barium ditelluride (BaTe2) [P63/mmc] | HSE06+D3 | calculated smallest valence-to-conduction band separation at the same k-point 1.82 eV | calculated density 4.73 g cm⁻³ | decomposition energy ΔEd (compound minus competing phases) 311 meV atom⁻¹
BeSi2O5 [P2/c] | HSE06 hybrid DFT | calculated smallest valence-to-conduction band separation at the same k-point 7.69 eV
Li3Ag3PbBr8 [R3m] | HSE06 hybrid DFT | calculated smallest valence-to-conduction band separation at the same k-point 3.31 eV
Cs4B6Sb11 [R3] | HSE06 hybrid DFT | calculated smallest valence-to-conduction band separation at the same k-point 1.15 eV | calculated density 4.28 g cm⁻³ | decomposition energy ΔEd (compound minus competing phases) 50 meV atom⁻¹
CaZnP2 [P21/m] | HSE06 hybrid DFT | calculated smallest valence-to-conduction band separation at the same k-point 0.75 eV
GaAlH4SeSBrCl5 [P1] | HSE06 hybrid DFT | calculated smallest valence-to-conduction band separation at the same k-point 5.27 eV
orthorhombic calcium titanate | r2SCANh | calculated smallest valence-to-conduction band separation at the same k-point 3.68 eV | calculated density 4.08 g cm⁻³; vs measured: smallest direct gap 3.5 eV (orthorhombic perovskite, Gamma-Gamma, approximate), density 4.0439 g/cm³ (perovskite, X-ray)
HfOBr2 [Immm] | HSE06 hybrid DFT | calculated smallest valence-to-conduction band separation at the same k-point 3.54 eV
MgZnSe2 [Pmn21] | HSE06 hybrid DFT | calculated smallest valence-to-conduction band separation at the same k-point 2.98 eV
Be7SnTe8 [P3m1] | DFT (PBEsol) | calculated smallest valence-to-conduction band separation at the same k-point 1.93 eV
CuInHfSe3 [Cmcm] | HSE06 hybrid DFT | calculated smallest valence-to-conduction band separation at the same k-point 0.94 eV
CsRb3Hf4Ge3O16 [P1] | r2SCANh | calculated smallest valence-to-conduction band separation at the same k-point 4.66 eV | calculated density 4.65 g cm⁻³ | decomposition energy ΔEd (compound minus competing phases) 26 meV atom⁻¹